rhombohedral Ca3EuI8 (space group R-3m)
functional: HSE
calculated least direct gap: 3.24 eV
calculated band gap with spin-orbit coupling: 2.93 eV

La2Pd3Al9 (space group Cmcm)
functional: r²SCAN
colour CIELAB (L*): 80
colour CIELAB (a*): 0.00
colour CIELAB (b*): 0.00
colour CIELAB (C*): 0.00